{"compound": "monoclinic Sr₂ThCu₂S₅", "space_group": "No. 12", "method": "SG4", "atomic volume [Å^3/atom]": 21.4}
{"compound": "Hg3Ga3SbAs2Te3", "space_group": "Cm", "method": "MACE-MPA-0 (machine-learned potential)", "atomic volume [Å^3/atom]": 31.0}
{"compound": "tetragonal MgWRh₂", "space_group": "No. 123", "system": "(100) biaxial strain, ε = +1.5%", "method": "PBEsol", "DOS within ~0.2 eV of EF [states/eV per atom]": 0.647, "average vF [10⁵ m/s]": 5.065, "average in-plane stress (σxx + σyy)/2 (tensile > 0) [GPa]": 4.647}
{"compound": "orthorhombic CuSbS", "space_group": "No. 31", "method": "PET-OMat-S (machine-learned potential)", "E_f [eV per atom]": -0.09}
{"compound": "orthorhombic Nb₅Ga", "space_group": "No. 65", "method": "PET-OMAD-S (machine-learned potential)", "atomic volume [Å^3/atom]": 17.1}
{"compound": "trigonal CdHg₅Te₆", "space_group": "No. 156", "system": "+1.6% axial strain along [0001] at fixed cross-section", "method": "LDA", "energy relative to the unstrained structure [meV atom⁻¹]": 1.958, "uniaxial tensile stress (negative in compression) [GPa]": 1.162}
{"compound": "tetragonal Sr₄SbTe₂Cl", "space_group": "No. 139", "system": "(100) biaxial strain, ε = -1.2%", "method": "rVV10", "calculated minimum direct band gap [eV]": 0.956}
{"compound": "Mg2CoZn2In", "space_group": "C2/m", "method": "PBEsol", "remark": "without LO-TO splitting", "highest phonon wavenumber at q = 0 (without LO–TO splitting) [cm⁻¹]": 289}
{"compound": "tetragonal LiCa₂PSe", "space_group": "No. 123", "method": "r2SCAN", "remark": "without LO-TO splitting", "highest phonon wavenumber at q = 0 (without LO–TO splitting) [cm⁻¹]": 712}
{"compound": "MnPd5", "space_group": "P4/mmm", "method": "r2SCAN", "remark": "not the ground state", "atomic volume [Å^3/atom]": 14.9}
{"compound": "tetragonal YNiHgGe₂", "space_group": "No. 119", "system": "(001) biaxial strain, ε = +1.5%", "method": "HISS", "DOS within ~0.2 eV of EF [states/eV per atom]": 0.180, "energy relative to the unstrained structure [meV atom⁻¹]": 4.445, "average in-plane stress (σxx + σyy)/2 (tensile > 0) [GPa]": 2.400}
{"compound": "orthorhombic CaBi₂S₄", "space_group": "No. 63", "method": "PBEsol", "E_f [eV per atom]": -0.88}
{"compound": "monoclinic HfZrTa₂Si₂", "space_group": "No. 8", "method": "PBEsol", "bulk resistivity at room temperature [micro-ohm cm]": 27.1}
{"compound": "AuGeSiP3", "space_group": "Cm", "method": "PBEsol", "atomic volume [Å^3/atom]": 19.7}
{"compound": "orthorhombic Rh₂Ni₃", "space_group": "No. 71", "system": "under biaxial strain of -1.5% in the (100) plane, other dimensions fixed", "method": "optB88-vdW", "net magnetization [μB/atom]": 0.17}
{"compound": "rhombohedral Re₄S₄Te₃Se", "space_group": "No. 160", "method": "PBEsol", "DOS within ~0.4 eV of EF [states/eV per atom]": 0.168}
{"compound": "monoclinic WAs₂", "space_group": "No. 12", "system": "(010) biaxial strain, ε = +1.2%", "method": "r2SCAN+SOC", "DOS within ~0.2 eV of EF [states/eV per atom]": 0.350}
{"compound": "monoclinic CoTe₅", "space_group": "No. 10", "system": "P = 2 GPa", "method": "HSE06", "DOS within ~0.2 eV of EF [states/eV per atom]": 0.484}
{"compound": "CuAl2-type In₂Cu", "system": "shear strain of +4.5% between the [001] and [100] directions", "method": "MACE-MPA-0 (machine-learned potential)", "energy relative to the unstrained structure [meV atom⁻¹]": 1.593, "shear stress [GPa]": 0.565}
{"compound": "Na2AgAuTe2", "space_group": "P-6m2", "method": "HSE06", "DOS within ~0.2 eV of EF [states/eV per atom]": 0.020, "arithmetic mean of the Voigt and Reuss shear moduli [GPa]": 11.29, "Young's modulus E in the Hill approximation [GPa]": 30.20, "second-order elastic constant C11 [GPa]": 88.81, "second-order elastic constant C12 [GPa]": 59.11, "second-order elastic constant C13 [GPa]": 10.88}
{"compound": "orthorhombic ZnSiPAs", "space_group": "No. 24", "method": "DD-RSH-CAM", "calculated band gap Eg [eV]": 1.85}
{"compound": "MgGa2Se2Te2", "space_group": "C2", "method": "HSE06", "hole eff. mass (directional harmonic avg.) [m0]": 0.346}
{"compound": "monoclinic Cs₂AuCuSe₂", "space_group": "No. 12", "method": "PBEsol", "atomic volume [Å^3/atom]": 36.8}
{"compound": "GeSiC2", "space_group": "R3m", "system": "at 5 GPa", "method": "PBEsol", "remark": "without LO-TO splitting", "highest phonon wavenumber at q = 0 (without LO–TO splitting) [cm⁻¹]": 954}